First-principles data

Formula, Space group, Case, Functional, Result
MgCdSTe, "R3m, rhombohedral", +1% equibiaxial strain in (0001), MS1, strain energy per atom 1.360 meV/atom; average in-plane stress (tensile positive) 0.832 GPa
Sc3GaN4, Cmmm, -1.5% biaxial strain in the (010) plane, r²SCAN, strain energy per atom 6.685 meV/atom; average in-plane stress (tensile positive) -6.604 GPa
Hf2Si, "I4/mcm, tetragonal", under uniaxial strain of +2% in the [110] direction, PET-MAD-S 1.6 (machine-learned potential), strain energy per atom 4.456 meV/atom; uniaxial normal stress (compression negative) 3.874 GPa
LuSc3S4F4, "I4mm, tetragonal", +0.75% equibiaxial strain in (110), r2SCAN+SOC, strain energy per atom 0.952 meV/atom; average in-plane stress (tensile positive) 1.415 GPa
SnBi2Se2Te2, R3m, "+1.6% biaxial strain in the (0001) plane, other dimensions held", rVV10, strain energy per atom 4.741 meV/atom; average in-plane stress (tensile positive) 1.407 GPa
Ge3Ga3Sb3SeS2, P31m, "+2% uniaxial strain along [11-20], other dimensions held", r2SCAN+D3(BJ), strain energy per atom 3.082 meV/atom; uniaxial normal stress (compression negative) 1.843 GPa
InGaAs2, Cm, "+1.5% biaxial strain in the (001) plane, other dimensions held", r²SCAN, strain energy per atom 5.077 meV/atom; average in-plane stress (tensile positive) 2.050 GPa
VMoF6, "R-3, rhombohedral", "+2.25% [11-20] uniaxial strain, lateral dimensions fixed", MACE-MPA-0 (machine-learned potential), strain energy per atom 1.615 meV/atom; uniaxial normal stress (compression negative) 1.553 GPa
MgZn4S3Se2, "R3m, rhombohedral", under uniaxial strain of +3.6% in the [1-100] direction, optB88-vdW+U, strain energy per atom 6.368 meV/atom; uniaxial normal stress (compression negative) 2.688 GPa
AlGaSb2O8, "P2, monoclinic", -0.5% equibiaxial strain in (001), PBEsol, strain energy per atom 0.597 meV/atom; average in-plane stress (tensile positive) -1.864 GPa
Al2AsSb, "P-4m2, tetragonal", under uniaxial strain of -0.5% in the [110] direction, GAM, strain energy per atom 0.153 meV/atom; uniaxial normal stress (compression negative) -0.325 GPa
Ga7AlS8, "P3m1, trigonal", under uniaxial strain of +0.5% in the [11-20] direction, PET-MAD-S 1.6+D3(BJ) (machine-learned potential), strain energy per atom 0.195 meV/atom; uniaxial normal stress (compression negative) 0.564 GPa